Task: estimate the harmonic transition-state theory on r2SCAN+rVV10//rev-vdW-DF2 result for the reaction Ru(acac)2(CO)2* → Ru(acac)(CO)2* + acac* on Ru(0001) precovered with 13.2 Al per nm² (1.59 nm² cell, acac: acetylacetonate) (remark: the same calculation in rev-vdW-DF2 missed its lab check on clean surfaces' barriers; the surface itself rearranges; the search may have missed a lower arrangement of the layer; may be too fast, as any rise to the separated fragments isn't counted).
Answer: log10(k_1/s⁻¹), forward step, T = 200 °C 1.2, log10(k_1/s⁻¹), forward step, T = 300 °C 3.3, log10(k_1/s⁻¹), forward step, T = 400 °C 4.8 and reactive sticking coefficient at 300 °C (log10) 0.0

Task: estimate the harmonic transition-state theory on rev-vdW-DF2 result for the reaction Al(N(CH3)2)3* → Al(N(CH3)2)2* + N(CH3)2* on Al-terminated θ-CuAl2(001) precovered with 2.2 dmap per nm² (1.83 nm² cell, dmap: 1-dimethylamino-2-propoxide) (remark: this method missed its lab check on clean surfaces' barriers; the layer rearranges into a higher form than its reference, and a lower one may exist; the surface itself rearranges; may be too fast, as any rise to the separated fragments isn't counted).
Answer: log10(k_1/s⁻¹), forward step, T = 200 °C 2.1, log10(k_1/s⁻¹), forward step, T = 300 °C 3.9 and log10(k_1/s⁻¹), forward step, T = 400 °C 5.3

Task: estimate the harmonic transition-state theory on RPBE//rev-vdW-DF2 result for the reaction Rh(MeCp)(chd)* + O* → Rh(chd)* + cyclo[C(CH3)(O)CHCHCHCH]* on Rh(111) precovered with 7.6 O per nm² (1.57 nm² cell, chd: 1,3-cyclohexadiene) (remark: includes a transfer of charge that depends on the cell, and is probably overstated; the layer has a lower arrangement that the search missed; the barrier may be too high, as the path starts above the reactants' lowest state; the layer rearranges into a higher form than its reference, and a lower one may exist; the search may have missed a lower arrangement of the layer; the path may rise further; only an estimate, as no saddle converged; may be too fast, as any rise to the separated fragments isn't counted).
Answer: log10 of the forward rate constant in site⁻¹ s⁻¹ at 200 °C and unit coverages -23.8, log10 of the forward rate constant in site⁻¹ s⁻¹ at 300 °C and unit coverages -17.6 and log10 of the forward rate constant in site⁻¹ s⁻¹ at 400 °C and unit coverages -13.3

Q: What does harmonic transition-state theory on optB88-vdW//rev-vdW-DF2 give for the reaction Ru(Me-amd)2(CO)2* → Ru(Me-amd)2(CO)* + CO* on Al-terminated RuAl(100) precovered with 1.9 CH3CH(CH2)CH3 per nm² (1.61 nm² cell, Me-amd: N,N'-dimethylacetamidinate) (remark: the same calculation in rev-vdW-DF2 missed its lab check on clean surfaces' barriers; the saddle has no imaginary mode on a rigid slab; DFT didn't follow the whole path; may be too fast, as any rise to the separated fragments isn't counted)?
A: The log10(k_1/s⁻¹), forward step, T = 200 °C is 5.7, the log10(k_1/s⁻¹), forward step, T = 300 °C is 6.7, the log10(k_1/s⁻¹), forward step, T = 400 °C is 7.4 and the log10 of the unblocked reaction probability per gas-surface encounter at 300 °C (no blocking by the layer) is 0.0.